Simulation summary

Q: What does r2SCAN-D4/SMD//B3LYP-D4 give for the breaking of Si-C in Si(OH)-CH2 at a Si4(CH2)6 cage corner, with H on all other corners, by OH⁻ in water, as a cluster model of SiC (plus 3 explicit H2O, etchant conc. 1 M, proceeding associatively) (remark: this method missed its lab check; the change with temperature is unreliable)?
A: The log10 of the Eyring rate per bond in s⁻¹ (80 °C, 1 mol/L of etchant) is -7.3.

Q: What does LC-ωPBE-D3(BJ)/SMD//B3LYP-D4 give for H3O⁺-assisted Ga–As bond oxidation by H2O2 in aqueous solution for the Ga(OH)2(H2O)-AsH2 cluster model of GaAs (3 extra waters included explicitly, relative to the preassociated etchant at 1 M, multistep oxidation path) (remark: this method missed its lab check; the metal has fewer neighbors than in many solids, so may react far more easily than its film; the metal may hold too few waters; ωB97M-V's barriers on metals are below measured ones)?
A: The log10 of the Eyring rate per bond in s⁻¹ (25 °C, 1 mol/L of preassociated etchant) is -9.6.

Q: What does PBE0-D3(BJ)/SMD//B3LYP-D4 give for the aqueous cleavage of the Zr-O bond of ZrF3-OZr(OH)3 (a cluster model of ZrO2) by H3PO4 (3 further explicit waters, etchant at 1 mol/L, a path on which the metal first binds the new group) (remark: this method missed its lab check; the change with temperature is unreliable; the metal has fewer neighbors than in many solids, so may react far more easily than its film; the metal may hold too few waters; ωB97M-V's barriers on metals are below measured ones; forms with a further bridge, which can be much lower, were left out)?
A: The log10 of the Eyring rate per bond in s⁻¹ (80 °C, 1 mol/L of etchant) is 5.6 and the log10 of the Eyring rate per bond in s⁻¹ (160 °C, 1 mol/L of etchant) is 7.1.

Q: What does LC-ωPBE-D3(BJ)/SMD//B3LYP-D4 give for the aqueous cleavage of the Si-O bond of Si(CH3)2(OH)-OH (a cluster model of a low-k organosilicate) by acid hydrolysis with H3O⁺ (3 further explicit waters, etchant at 1 mol/L, associative path) (remark: this method missed its lab check; the change with temperature is unreliable; probably too high, as the hydronium must stay beside the bond)?
A: The log10 of the Eyring rate per bond in s⁻¹ (80 °C, 1 mol/L of etchant) is -0.6 and the log10 of the Eyring rate per bond in s⁻¹ (160 °C, 1 mol/L of etchant) is 0.1.